With DFT (PBEsol), we obtain for tetragonal ordered CaS0.5Se0.5 [I-42d] a density of 2.458 g/cc, a mean nearest-neighbour (NN) spacing of 2.730 Å, a lattice parameter a of 6.395 Å, a c of 12.63 Å and an avg. NN distance at the Ca site (4 neighbors) of 2.759 Å.

With r2SCAN meta-GGA, we obtain for triclinic SnPd3Te2Se6 [P1] a density of 7.002 g/cc, a mean nearest-neighbour (NN) spacing of 2.574 Å, a lattice parameter a of 6.545 Å, a cell length b of 6.669 Å, a c of 7.720 Å and an avg. NN distance at the Sn site (6 neighbors) of 2.742 Å.

Calculations on trigonal CsKCd2As2 [P3m1] with r2SCAN meta-GGA yield a density of 4.236 g/cc, a mean nearest-neighbour (NN) spacing of 2.944 Å, a lattice parameter a of 4.558 Å, a c of 11.91 Å and an avg. NN distance at the Cd site (3 neighbors) of 2.649 Å.

Calculations on Hf2MnTe4 [C2/m] with r2SCAN meta-GGA yield a density of 8.180 g/cc, a mean nearest-neighbour (NN) spacing of 2.855 Å, a lattice parameter a of 15.07 Å, a cell length b of 3.993 Å, a c of 7.027 Å and a conventional unit cell angle β of 117.7 °.

Calculations on orthorhombic SrGeSe2 [Pmc21] with r2SCAN meta-GGA yield a density of 5.002 g/cc, a mean nearest-neighbour (NN) spacing of 2.647 Å, a lattice parameter a of 4.224 Å, a cell length b of 4.321 Å, a c of 11.57 Å and an avg. NN distance at the Ge site (6 neighbors) of 3.018 Å.

With r2SCAN meta-GGA, we obtain for monoclinic Ti5Cr3C2N2 [C2] (remark: doubtful) a density of 5.062 g/cc, a mean nearest-neighbour (NN) spacing of 2.010 Å, a lattice parameter a of 5.810 Å, a cell length b of 8.680 Å, a c of 5.822 Å and a conventional unit cell angle β of 91.44 °.

With DFT (PBEsol), we obtain for monoclinic Pb3Sn2MgS6 [C2/m] a density of 6.268 g/cc, a mean nearest-neighbour (NN) spacing of 2.771 Å, a lattice parameter a of 17.75 Å, a cell length b of 4.057 Å, a c of 8.165 Å and a conventional unit cell angle β of 104.1 °.

Calculations on orthorhombic MoCu [Pmma] with r2SCAN meta-GGA yield a density of 9.692 g/cc, a mean nearest-neighbour (NN) spacing of 2.606 Å, a lattice parameter a of 4.363 Å, a cell length b of 2.638 Å, a c of 4.749 Å and an avg. NN distance at the Cu site (12 neighbors) of 2.681 Å.

With r2SCAN meta-GGA, we obtain for orthorhombic SrLuAgSSe2 [Cmcm] a density of 6.451 g/cc, a mean nearest-neighbour (NN) spacing of 2.674 Å, a lattice parameter a of 4.121 Å, a cell length b of 13.60 Å, a c of 10.29 Å and an avg. NN distance at the Lu site (6 neighbors) of 2.842 Å.

Calculations on C9H3Br2NO2S [C2/c] with r2SCAN+D3(BJ) yield a density of 2.372 g/cc, a mean nearest-neighbour (NN) spacing of 1.340 Å, a lattice parameter a of 18.45 Å, a cell length b of 5.920 Å, a c of 19.08 Å and a conventional unit cell angle β of 110.3 °.

With r2SCAN+D3(BJ), we obtain for triclinic Sb4O2S2TeSe [P-1] (P-1 atomic arrangement with 100% mixed pairs) a density of 5.530 g/cc, a mean nearest-neighbour (NN) spacing of 2.332 Å, a lattice parameter a of 6.116 Å, a cell length b of 8.184 Å and a c of 10.78 Å.

With r2SCAN meta-GGA, we obtain for rhombohedral Y3Cd2Al7 [R-3m] a density of 4.684 g/cc, a mean nearest-neighbour (NN) spacing of 2.838 Å, a lattice parameter a of 5.587 Å, a c of 26.77 Å and an avg. NN distance at the Cd site (6 neighbors) of 2.825 Å.

Calculations on monoclinic Cu4Sn2SeSTe4 [Cm] with r2SCAN meta-GGA yield a density of 5.868 g/cc, a mean nearest-neighbour (NN) spacing of 2.455 Å, a lattice parameter a of 7.217 Å, a cell length b of 12.66 Å, a c of 7.215 Å and a conventional unit cell angle β of 107.2 °.

With r2SCAN meta-GGA, we obtain for triclinic CdPb5S2Se4 [P1] a density of 7.609 g/cc, a mean nearest-neighbour (NN) spacing of 2.859 Å, a lattice parameter a of 6.167 Å, a cell length b of 7.367 Å, a c of 8.515 Å and an avg. NN distance at the Pb site (4 neighbors) of 3.002 Å.

With r2SCAN meta-GGA, we obtain for rhombohedral In2Ga3N3Sb2 [R3m] a density of 6.418 g/cc, a mean nearest-neighbour (NN) spacing of 2.267 Å, a lattice parameter a of 3.263 Å, a c of 60.98 Å and an avg. NN distance at the N site (4 neighbors) of 2.023 Å.

With r2SCAN meta-GGA, we obtain for rhombohedral PdCoSi4 [R-3m] a density of 5.464 g/cc, a mean nearest-neighbour (NN) spacing of 2.325 Å, a lattice parameter a of 3.842 Å, a c of 39.62 Å and an avg. NN distance at the Pd site (8 neighbors) of 2.478 Å.

With DFT (PBEsol), we obtain for orthorhombic Sc4Y3Te [Cmmm] a density of 4.233 g/cc, a mean nearest-neighbour (NN) spacing of 2.934 Å, a lattice parameter a of 10.72 Å, a cell length b of 12.26 Å, a c of 3.428 Å and an avg. NN distance at the Y site (6 neighbors) of 3.260 Å.

Calculations on cubic BaAuAlH6 [F-43m] with DFT (PBEsol) yield a density of 5.416 g/cc, a mean nearest-neighbour (NN) spacing of 1.966 Å and a lattice parameter a of 7.666 Å.

With rVV10, we obtain for triclinic C14H10N4Te4 [P-1] (at 1 gigapascals) a density of 3.158 g/cc, a mean nearest-neighbour (NN) spacing of 1.259 Å and a mean first-shell distance at the Te site of 2.144 Å.

Calculations on Hf6RhGa2 [P-62m] with r2SCAN meta-GGA yield a density of 12.42 g/cc, a mean nearest-neighbour (NN) spacing of 2.784 Å, a lattice parameter a of 7.809 Å, a c of 3.324 Å and an avg. NN distance at the Ga site (9 neighbors) of 2.911 Å.

Calculations on tetragonal Nb3Al4 [I4/mmm] with r2SCAN meta-GGA yield a density of 5.447 g/cc, a mean nearest-neighbour (NN) spacing of 2.755 Å, a lattice parameter a of 3.292 Å, a c of 21.76 Å and an avg. NN distance at the Nb site (14 neighbors) of 2.979 Å.

With r2SCAN meta-GGA, we obtain for orthorhombic NiAl2Cu5 [Pmmm] a density of 7.451 g/cc, a mean nearest-neighbour (NN) spacing of 2.533 Å, a lattice parameter a of 2.696 Å, a cell length b of 5.140 Å, a c of 6.920 Å and an avg. NN distance at the Al site (12 neighbors) of 2.573 Å.

With r2SCAN+D3(BJ), we obtain for Sn3TiS4Se4 [P2/m] a density of 4.930 g/cc, a mean nearest-neighbour (NN) spacing of 2.568 Å, a lattice parameter a of 6.066 Å, a cell length b of 3.680 Å, a c of 12.80 Å and a conventional unit cell angle β of 90.83 °.

Calculations on BaPt2Si [P63/mmc] with DFT (PBEsol) yield a density of 10.41 g/cc, a mean nearest-neighbour (NN) spacing of 2.720 Å, a lattice parameter a of 4.238 Å, a c of 11.39 Å and an avg. NN distance at the Pt site (6 neighbors) of 2.599 Å.

Calculations on PbSrSbBr [R3m] with r2SCAN+rVV10 yield a density of 5.796 g/cc, a mean nearest-neighbour (NN) spacing of 3.079 Å, a lattice parameter a of 4.557 Å, a c of 23.73 Å and an avg. NN distance at the Sb site (6 neighbors) of 3.178 Å.

With DFT (PBEsol), we obtain for orthorhombic Ru2Co3Ga [Cmmm] a density of 10.48 g/cc, a mean nearest-neighbour (NN) spacing of 2.421 Å, a lattice parameter a of 4.134 Å, a cell length b of 12.64 Å, a c of 2.722 Å and an avg. NN distance at the Ru site (8 neighbors) of 2.548 Å.

Calculations on La2CoRu2Ni [C2/m] with r2SCAN meta-GGA yield a density of 9.280 g/cc, a mean nearest-neighbour (NN) spacing of 2.766 Å, a lattice parameter a of 9.014 Å, a cell length b of 5.193 Å, a c of 5.511 Å and a conventional unit cell angle β of 124.0 °.

Calculations on orthorhombic Ti3Ni5 [Cmmm] with DFT (PBEsol) yield a density of 7.388 g/cc, a mean nearest-neighbour (NN) spacing of 2.451 Å, a lattice parameter a of 6.211 Å, a cell length b of 7.842 Å, a c of 4.033 Å and a mean first-shell distance at the Ni site of 2.626 Å.

With r2SCAN meta-GGA, we obtain for tetragonal ScPdNS [P4/mmm] a density of 5.774 g/cc, a mean nearest-neighbour (NN) spacing of 2.361 Å, a lattice parameter a of 3.339 Å, a c of 5.092 Å and an avg. NN distance at the Pd site (6 neighbors) of 2.423 Å.

Calculations on tetragonal AuHg2GaTe4 [I-42m] with r2SCAN meta-GGA yield a density of 7.480 g/cc, a mean nearest-neighbour (NN) spacing of 2.716 Å, a lattice parameter a of 6.393 Å, a c of 12.80 Å and an avg. NN distance at the Au site (4 neighbors) of 2.745 Å.

Calculations on rhombohedral Pb8Si7C [R3m] with r2SCAN meta-GGA yield a density of 6.818 g/cc, a mean nearest-neighbour (NN) spacing of 2.545 Å, a lattice parameter a of 4.273 Å, a c of 86.24 Å and a mean first-shell distance at the Pb site of 2.716 Å.

Calculations on orthorhombic AgFe2GaTe4 [Aem2] with DFT (PBEsol) (remark: not the ground state) yield a density of 6.026 g/cc, a mean nearest-neighbour (NN) spacing of 2.573 Å, a lattice parameter a of 8.533 Å, a cell length b of 8.541 Å and a c of 12.10 Å.